Simulation summary

Q: What does DFT (r2SCAN) give for rhombohedral AlGa4In2P7 [R3m]?
A: The volume is 21.8 Å³ per atom.

Task: estimate the SOGGA result for TiAl3-type InPd3.
Answer: stiffness matrix element C13 168.5 GPa, stiffness matrix element C33 212.7 GPa, stiffness matrix element C44 94.55 GPa, Poisson's ratio (Hill) 0.359, v_L (polycrystal) 4.689 km/s and transverse wave speed c_T in a polycrystalline solid 2.201 km/s

Task: estimate the BEEF-vdW result for rhombohedral Hg4Mg3Se2Te5 [R3m].
Answer: volume 34.5 Å³ per atom

Task: estimate the DFT (LDA) result for tetragonal SnNi2Pd [P4/mmm].
Answer: D(E) averaged from about 0.2 eV below to about 0.2 eV above E_F 0.580 states/eV per atom and average v_F 1.709 10⁵ m/s

Q: What does DFT (r2SCAN) give for HfC12 [Fm-3m] (on the lattice of HfB12)?
A: The reflectance at 589 nm is 66.50 %, the n at 589 nm is 2.889, the extinction coefficient κ (λ = 589 nm) is 4.402, the n at 193 nm is 1.594 and the extinction coefficient κ (λ = 193 nm) is 2.044.

Task: estimate the DD-RSH-CAM result for triclinic C6H8Br4Hg2N2 [P-1] (constrained to the C6H8Cl4Hg2N2 lattice).
Answer: calculated minimum direct band gap 4.959 eV

Task: estimate the DFT-PBEsol result for monoclinic VTiMnTe4 [Cm] (remark: not the ground state).
Answer: D(E) averaged from about 0.2 eV below to about 0.2 eV above E_F 0.894 states/eV per atom, DOS spin polarization near E_F 29.51 % and largest atomic spin magnetic moment 3.052 μB

Task: estimate the PET-OMat-S (machine-learned potential) result for tetragonal Al4Pd5Sc [P4/mmm].
Answer: minimum optical phonon frequency ω_min at the Γ point (imaginary modes negative) 55.46 cm-1

Q: What does hybrid DFT (HSE06) give for tetragonal Cu3PdMg4 [P4/mmm]?
A: The volume is 15.8 Å³ per atom.

Q: What does PET-OMat-S (machine-learned potential) give for tetragonal Sn3AuRh4 [P4/mmm]?
A: The stiffness matrix element C44 is 55.50 GPa, the Poisson's ratio (Hill) is 0.370, the v_L (polycrystal) is 4.234 km/s, the transverse wave speed c_T in a polycrystalline solid is 1.922 km/s and the θ_D^el is 251.2 K.

Q: What does MACE-MPA-0 (machine-learned potential) give for rhombohedral Sn3HfS7Se [R3m]?
A: The B_0 is 36 GPa.

Task: estimate the DFT-PBEsol result for rhombohedral AgLi2AsI6 [R-3].
Answer: reciprocal of the direction-averaged inverse hole effective mass 0.505 m_0